Mn<sub>3</sub>O<sub>4</sub>Sr (Cmmm) was studied in WC (remark: doubtful: it includes the strain energy of another functional's geometry), where its energy of formation equals -1.75 eV/atom.
Within AM05, PbCdSn2Se4 (Imma) (remark: doubtful: it includes the strain energy of another functional's geometry) is found to have an energy of formation of -0.49 eV/atom.
Within r2SCAN, AgCo<sub>4</sub>Ni<sub>3</sub> (P3m1) is found to have an energy of formation of 0.13 eV/atom.
Pd2Te3 (R-3m) was studied in optB88-vdW, where its energy of formation equals -0.22 eV/atom.